{"compound": "K2PbMnCl6", "space_group": "C2/m", "method": "r2SCAN+U+rVV10", "nearest neighbours (Mn–Cl) [Å]": 2.53, "nearest neighbours (Pb–Cl) [Å]": 2.85, "nearest neighbours (K–Cl) [Å]": 3.09}
{"compound": "ScNi2Ge", "space_group": "P63/mmc", "method": "DFT (r2SCAN)", "nearest neighbours (Ni–Ge) [Å]": 2.40, "nearest neighbours (Sc–Ni) [Å]": 2.69}
{"compound": "Sc-Au-Al compound Sc2AuAl3", "space_group": "Pmm2, no. 25", "method": "DFT (r2SCAN)", "nearest neighbours (Au–Al) [Å]": 2.55, "nearest neighbours (Al–Al) [Å]": 2.58, "nearest neighbours (Sc–Al) [Å]": 3.01}
{"compound": "BiSn3S6 (bismuth tin sulfide)", "space_group": "P21/m, no. 11", "method": "r2SCAN+rVV10", "nearest neighbours (Sn–S) [Å]": 2.53, "nearest neighbours (Bi–S) [Å]": 2.68}
{"compound": "AsSe2Y3", "space_group": "P-3m1, no. 164", "method": "DFT (r2SCAN)", "nearest neighbours (Y–As) [Å]": 2.85, "nearest neighbours (Y–Se) [Å]": 2.89}
{"compound": "F4K2O2Te", "space_group": "I4/m, no. 87", "method": "DFT (r2SCAN)", "nearest neighbours (Te–O) [Å]": 1.81, "nearest neighbours (Te–F) [Å]": 1.94, "nearest neighbours (K–F) [Å]": 2.82}
{"compound": "RbMnGaF6", "space_group": "P312", "method": "r2SCAN+U", "nearest neighbours (Ga–F) [Å]": 1.90, "nearest neighbours (Mn–F) [Å]": 2.13, "nearest neighbours (Rb–F) [Å]": 2.81}
{"compound": "LiFeGe2O6", "space_group": "C2/c", "method": "r2SCAN+U", "nearest neighbours (Ge–O) [Å]": 1.72, "nearest neighbours (Fe–O) [Å]": 1.90, "nearest neighbours (Li–O) [Å]": 2.09}
{"compound": "ClGa3Li4O12Si3 sodalite", "method": "DFT (r2SCAN)", "nearest neighbours (Si–O) [Å]": 1.63, "nearest neighbours (Ga–O) [Å]": 1.83, "nearest neighbours (Li–O) [Å]": 2.00, "nearest neighbours (Li–Cl) [Å]": 2.52}
{"compound": "BaAu2ZnAl", "space_group": "I-4m2", "method": "DFT (r2SCAN)", "nearest neighbours (Au–Al) [Å]": 2.61, "nearest neighbours (Au–Zn) [Å]": 2.61, "nearest neighbours (Ba–Au) [Å]": 3.51}
{"compound": "Y2NiCoO6 (yttrium nickel cobalt oxide)", "space_group": "R-3, no. 148", "method": "r2SCAN+U", "nearest neighbours (Co–O) [Å]": 1.88, "nearest neighbours (Ni–O) [Å]": 2.00, "nearest neighbours (Y–O) [Å]": 2.23}
{"compound": "Y3AuC (yttrium gold carbide)", "space_group": "Pnma, no. 62", "method": "DFT (r2SCAN)", "nearest neighbours (Y–C) [Å]": 2.40, "nearest neighbours (Y–Au) [Å]": 2.98}
{"compound": "Ta2Nb4Au3C3 (tantalum niobium gold carbide)", "space_group": "C2/c, no. 15", "method": "DFT (r2SCAN)", "nearest neighbours (Ta–C) [Å]": 2.16, "nearest neighbours (Nb–C) [Å]": 2.18, "nearest neighbours (Ta–Au) [Å]": 2.89}
{"compound": "Hf-Pd-Pt compound HfPdPt2", "space_group": "P4/mmm, no. 123", "method": "DFT (r2SCAN)", "nearest neighbours (Hf–Pt) [Å]": 2.82, "nearest neighbours (Pd–Pt) [Å]": 2.82}
{"compound": "Sr-Y-Pd compound SrY2Pd3", "space_group": "P4/mmm, no. 123", "method": "DFT (r2SCAN)", "nearest neighbours (Y–Pd) [Å]": 2.93, "nearest neighbours (Sr–Pd) [Å]": 3.33}
{"compound": "K2YHfS4", "space_group": "P2/m", "method": "DFT (r2SCAN)", "nearest neighbours (Hf–S) [Å]": 2.60, "nearest neighbours (Y–S) [Å]": 2.73, "nearest neighbours (K–S) [Å]": 3.08}
{"compound": "Mn-Rh-Pt compound Mn6RhPt", "space_group": "P4/mmm, no. 123", "method": "DFT (r2SCAN)", "nearest neighbours (Mn–Mn) [Å]": 2.70, "nearest neighbours (Mn–Rh) [Å]": 2.70, "nearest neighbours (Mn–Pt) [Å]": 2.72}
{"compound": "Gd3TaO7 (gadolinium tantalum oxide)", "space_group": "Pnma, no. 62", "method": "DFT (r2SCAN)", "nearest neighbours (Ta–O) [Å]": 1.93, "nearest neighbours (Gd–O) [Å]": 2.27}
{"compound": "Rb3Tl2PaO6 (rubidium thallium protactinium oxide)", "space_group": "P-3m1, no. 164", "method": "DFT (r2SCAN)", "nearest neighbours (Pa–O) [Å]": 2.15, "nearest neighbours (Tl–O) [Å]": 2.21, "nearest neighbours (Rb–O) [Å]": 2.98}
{"compound": "GeO8P2Pb", "space_group": "C2/m, no. 12", "method": "DFT (r2SCAN)", "nearest neighbours (P–O) [Å]": 1.51, "nearest neighbours (Ge–O) [Å]": 1.83, "nearest neighbours (Pb–O) [Å]": 2.61}
{"compound": "SeTe3Ti2", "space_group": "Pm, no. 6", "method": "r2SCAN+rVV10", "nearest neighbours (Ti–Se) [Å]": 2.54, "nearest neighbours (Ti–Te) [Å]": 2.75}
{"compound": "Pd5Si2 (palladium silicide)", "space_group": "C2/c, no. 15", "method": "DFT (r2SCAN)", "nearest neighbours (Pd–Si) [Å]": 2.35}
{"compound": "ZrTi3Au4", "space_group": "P4mm", "method": "DFT (r2SCAN)", "nearest neighbours (Ti–Au) [Å]": 2.73, "nearest neighbours (Zr–Au) [Å]": 2.78}
{"compound": "KW2O2Br6", "space_group": "Immm", "method": "r2SCAN+U+rVV10", "nearest neighbours (W–O) [Å]": 1.90, "nearest neighbours (W–Br) [Å]": 2.52, "nearest neighbours (K–Br) [Å]": 3.29}